1. a free-standing (001) film of 6 cation layers cut from tetragonal (P42/nmc) Hf0.5Zr0.5O2, indexed on a 3.6 × 3.6 × 5.2 Å cell, Hf and Zr in alternate planes, with 2 × (O replaced by 2 F) on each face per 26 Å² cell: r²SCAN on r²SCAN+rVV10 geometries (remark: not checked against measurements; it may have no barrier to the lower form; only metastable) surface energy γ (mean of both faces, relative to the crystal and free HF and H2O at 0 K) -1.0 J m-2, ΔE vs. bulk m-phase (P21/c) and free HF and H2O at 0 K -157.2 meV per cation
2. aqueous [Ge(C3H2O4)(H2O)], trigonal pyramidal, singlet, ligand bound by 2 carboxyl O; ligand, in any protonation state: malonate: B3LYP-D4/C-PCM with no outer waters d(Ge–O_carboxyl) 1.924 Å, distance between germanium and the coordinated water oxygen 2.135 Å
3. single Ta atom adsorbed on Nb(100): r²SCAN+rVV10 (remark: this method missed its lab check on barriers) adatom migration barrier for hopping in the most favorable direction 0.803 eV
4. freestanding (001)-oriented tetragonal HfO2 (P42/nmc) thin film with a thickness of 6 cation layers, 4 adsorbed H2O per face per 25 Å² surface unit cell, indices based on a 3.6 × 3.6 × 5.2 Å unit cell: one-shot HSE06 on r²SCAN+rVV10 orbitals and geometries (remark: not checked against measurements; it may have no barrier to the lower form; only metastable) energy measured from the monoclinic (P21/c) bulk and a reservoir of free H2O at 0 K 36.2 meV per cation
5. SiH3Cl* → SiH3* + Cl* on tetragonal MoSi2(112), Si-terminated, 9.7 CO nm⁻² precoverage, slab cell with a surface area of 1.24 nm²: harmonic transition-state theory on RPBE//rev-vdW-DF2 (remark: the layer has a lower arrangement that the search missed; the surface itself rearranges; counts from the reactant's rearranged layer; the top may be too high, as its layer is in a higher form than the reactant's; may include a further rebuilding of the surface; only an estimate, as no saddle converged) decadic logarithm of the reactive sticking coefficient at 300 °C in the absence of blocking by the layer -32.9
6. cubic In2O3, substitutional Rh impurity at the In site (Rh_In), charge +1, spin 1/2, on the In site with 6 O at a mean 2.18 Å, about Ci symmetry, nucleus: O with 4 In at 2.11 to 2.24 Å, 4.06 Å from the atom with the most spin, mean of 2 alike: r²SCAN on HSE06 geometries (remark: in a test radical the isotropic part was over 25% off the all-electron value) ¹⁷O isotropic hyperfine coupling constant -5.32 MHz, electron–nuclear dipolar coupling constant T for ¹⁷O (A∥ = A_iso + 2T) -3.12 MHz
7. Sn on Ga's site near the interface of amorphous Al2O3 on β-Ga2O3(-201), depth 7.0 Å in β-Ga2O3 (from interface 1): r2SCAN meta-GGA (remark: one site in one model; shallow levels aren't counted) stable charge across the gap of β-Ga2O3 1 e
8. a 3-atom Re cluster on Mo(110), with half a layer of O in threefold hollows (2×1), lowest form found, including any reaction with the surface: r²SCAN+rVV10 (remark: this method missed its lab check; it reacts with the surface, and a lower structure may well be missing) average adatom–adatom binding energy per atom of the cluster, isolated-adatom reference (positive = attractive) 1.45 eV, E/atom above the bulk metal 1.75 eV, cluster binding energy per atom with respect to atoms in vacuum (> 0 if bound) 6.21 eV
9. SiH(GeH3)(OH)-GeH3 + HF2⁻ + NH4⁺ reaction (aqueous, Si-Ge cleavage, SiGe cluster model), associative route in 1 M pre-associated etchant with 3 extra explicit solvent waters: PBE0-D3(BJ)/SMD//B3LYP-D4 (remark: this method missed its lab check) G(product complex) − G(separated reactants) at 25 °C -63.2 kJ/mol
10. amorphous indium gallium zinc oxide (In:Ga:Zn = 3:2:1 in atomic ratio) with interstitial chlorine, site mean, E_F set to the CBM, μ = ½E(Cl2): HISS (remark: a learned potential made the glass; not checked against measurements) ΔE_f (charge -1) -1.12 eV
11. solid Fe(tmeda)(C6H14N3)2 (C6H14N3 has SMILES CC[N-]N=NC(C)(C)C), molecular crystal, space group Pna21, 4 formula units per primitive cell, an ordered model of a disordered crystal: rev-vdW-DF2 crystal density 1.177 g/cm^3, smallest unit cell dimension 8.877 Å, middle lattice constant 15.814 Å, longest lattice parameter 17.230 Å
12. h-BN [P63/mmc], pair made of a substitutional Mg impurity at the B site and a N vacancy (Mg_B–V_N), at the measured lattice, charge 0, atom: B with 2 N at 1.42 to 1.46 Å, 1.4 Å from the defect: r²SCAN ΔSCF (remark: such values missed their lab check, which had only other elements) ΔBE(B 1s) vs. defect-free bulk -0.02 eV, initial-state contribution to the B 1s core-level shift relative to the perfect crystal 0.91 eV, final-state relaxation contribution to the B 1s BE shift from the perfect-lattice value -0.93 eV
13. ZnO, substitutional Ba impurity at the Zn site (Ba_Zn), charge state 0, defect concentration 1×10²⁰ cm⁻³, orientational average: HSE06 (partly with r²SCAN force constants) + T-matrix and Boltzmann transport (remark: the same calculation in r2SCAN missed its lab check; may not be converged in the phonon mesh) k_L (T = 200 K) 39.6 W m-1 K-1, k_L (T = 400 K) 21.7 W m-1 K-1, k_L (T = 600 K) 14.8 W m-1 K-1
14. CH3CH2I* dissociating to CH2CH2I* + H* on Ru(0001) at 3.1 Me-amd/nm², 1.59 nm² cell, Me-amd: N,N'-dimethylacetamidinate: r²SCAN+rVV10//rev-vdW-DF2 (remark: the same calculation in rev-vdW-DF2 missed its lab check on clean surfaces' barriers; only an estimate, as no saddle converged; a reactant or product has no intact minimum; further bonds break past the saddle) barrier height from the adsorbed reactant to the transition state 0.72 eV
15. SiH(GeH3)2-GeH3 + HF2⁻ + NH4⁺ reaction (aqueous, Si-Ge cleavage, SiGe cluster model), associative route in 1 M pre-associated etchant with 3 extra explicit solvent waters: ωB97M-V/SMD//B3LYP-D4 (remark: this method missed its lab check; the change with temperature is unreliable; ωB97M-V's barriers for Ge and SiGe are far above those from measured etch rates) largest free energy barrier at 80 °C measured from the reactants or any preceding minimum 106.1 kJ/mol, log₁₀(k_TST/s⁻¹) per bond (80 °C, [preassociated etchant] = 1 M) -2.8
16. clean AlN(10-10) slab, F atom (in F4Mo; bonded to Mo, and to Al of the surface; F-Mo 2.24 Å, F-surface Al 1.78 Å) of reacted MoF6 (split into F4Mo (on Al and N) and 2 × F (on Al)), θ = 1.08 nm⁻²: r²SCAN+rVV10 (remark: other products may be lower) vertical distance above the highest heavy atom of the adsorbate-free surface 1.6 Å
17. AlAs, pair made of a substitutional Te impurity at the As site and H at an interstitial site (Te_As–H_i), charge 0, C3v symmetry, atom: the defect's H, with 1 Al as neighbours: r2SCAN meta-GGA largest principal self-force constant with all other atoms frozen 8.77 eV/Å², self-force constant along the middle principal axis with the rest of the lattice frozen 1.96 eV/Å², smallest eigenvalue of the on-site force-constant matrix with all other atoms held fixed 1.95 eV/Å², harmonic zero-point energy difference (H minus D) 54 meV
18. Co(30-34) [P63/mmc], miscut from (10-11), no reconstruction, short first interlayer spacing on the terrace, lowest-energy step-edge termination (PBEsol), minimum coordination number 7 at Co: LDA on rescaled PBEsol geometries (remark: not checked against measurements) electron work function 5.1 eV; vs expt.: Co (phase not stated): work function = 5 eV (clean surface in vacuum)
19. a-Ga-Zn-O (cation ratio Ga:Zn = 5:1), Zn atom (bonded to 4 O; 3.71 Å from the defect) at an O vacancy (charge +2; the missing O was bonded to 3 Ga; nearest metals Ga at 1.5 Å, Ga at 2.0 Å, Ga at 2.8 Å, Ga at 3.0 Å and Ga at 3.4 Å): r2SCAN meta-GGA (remark: such values missed their lab check; a learned potential made the glass; the sign means little, as η is near 1) nuclear quadrupole coupling constant C_Q of ⁶⁷Zn 38.3 MHz, asymmetry η_Q of the quadrupole coupling tensor 0.91
20. SiH3SiH2SiH2 adsorbed on Ni-terminated δ-Ni2Si(100) (axes b < a < c) precovered with 22.9 Ni per nm², slab cell with a surface area of 1.05 nm²: rev-vdW-DF2 (remark: this method missed its lab check on clean surfaces) formation energy (reference species: SiH4(g), H2(g)) -2.81 eV
21. TiB2 [P6/mmm], vacancy-assisted La migration, Ti sublattice, paired with V_Ti, rich limits at the elemental references or the onset of spontaneous vacancy formation, other compounds not considered: r2SCAN meta-GGA (remark: this method missed its lab check; may not be converged with the cell's size; diffusion in real samples may be far faster) Ti-rich activation energy for diffusion via equilibrium vacancies 10.62 eV, B-rich activation energy for diffusion via equilibrium vacancies 7.26 eV
22. monoclinic ZrO2 [P21/c], C on O's site next to Si on Zr's site, charge -1, spin 1/2, on the O site with 4 Zr at a mean 2.21 Å, about C1 symmetry, nucleus: Zr with 6 O at 2.07 to 2.31 Å and 1 C at 2.57 Å, 2.57 Å from the atom with the most spin: PBEsol on HSE06 geometries (remark: this charge is never the stable one) C_Q(⁹¹Zr) -29.2 MHz, Voronoi spin population of the atom 0.017 electrons
23. interstitial F in the subsurface region of the Si/Ti-terminated C54 TiSi2(131) surface, cell axes ordered a < b < c, 1.4 F/nm², most stable subsurface site (2.15–4.3 Å): rev-vdW-DF2 (remark: metastable, as a structure with a displaced host atom lies lower) Δz of F from the topmost clean-surface atoms (positive outward) -2.63 Å, d_min(F–Si) 1.84 Å, d_min(F–Ti) 2.01 Å, F Bader charge -0.93 e
24. MoP [P-6m2], free-standing 1.13 nm thick (11-20) film, 7 atomic layers, with 5.6 F atoms/nm² adsorbed in an ordered layer on the top face, 300 K, current along [1-100]: r2SCAN meta-GGA (remark: not checked against measurements; magnetic here, unlike the bulk, perhaps spuriously; functionals differ widely on its moments) width-normalized ballistic conductance 3.20 G₀/nm, area-specific ballistic conductance G_bal/A 0.219 ×10¹⁵ S/m², ballistic conductance per unit area normalised by its bulk value 0.369, fraction of bulk conductivity at the same constant scattering time 0.174, majority-spin fraction of the ballistic conductance 51 %, ballistic conductance normalised by that of the bare film for the same transport direction 0.736